First-principles data

[r2SCAN meta-GGA] Y2Rh3In5 [Cmc21]: bulk modulus B_0 = 101 GPa
[HSE06 hybrid DFT] pyrochlore Lu2Ge2O7 [Fd-3m]: computed min. direct gap = 5.49 eV
[r2SCAN meta-GGA] Hf2ZrCo2Si3 [Cmcm]: photon-energy span of the hyperbolic band = 0.00 eV, CIE 1976 a,b chroma = 2, CIELAB lightness = 74, CIELAB red–green component = 2, b* value = 2, smallest eigenvalue of the plasma frequency tensor = 2.14 eV
[r2SCAN+rVV10] SnSiTe₃ [C2/m, monoclinic]: density ρ = 5.38 g/cm^3, E_hull (compound itself excluded from the hull) = 87 meV/atom, cohesive energy = 3.26 eV/atom
[Boltzmann equation in the hybrid HSE06] Y2O2(O2) [C2/m], temperature: 300: mean phonon thermal conductivity at 300 K from Boltzmann transport with the HSE06 hybrid functional = 16.93 W/mK, lowest principal lattice thermal conductivity (LTC) at 300 K from an HSE06 phonon BTE calculation = 15.11 W/mK, κ_L anisotropy (max/min) at 300 K from the HSE06 phonon BTE = 1.18, HSE06 mean relative line width of the phonon modes at 300 K from the Peierls-Boltzmann equation = 1.23 %, relative weight of the Wigner coherence term in κ_lat at 300 K (BTE with the HSE06 hybrid functional) = 1.16 %
[r2SCAN, intrinsic part, bands filled at 300 K] Ta₃N [P6₃22, hexagonal] (remark: two meshes differ by 17): r2SCAN spin Hall conductivity with spin polarization parallel to the spin current = 19 ħ/e S/cm
[phonons at Γ and the response to a field (r2SCAN+rVV10)] La₂SrSe₄ [I4̄2d, tetragonal]: low-frequency dielectric constant used as input to AMSET = 18.7, effective polar optical phonon energy ħω_po = 24 meV
[r2SCAN meta-GGA] VSBr [I4̄m2, tetragonal]: computed energy gap = 0.80 eV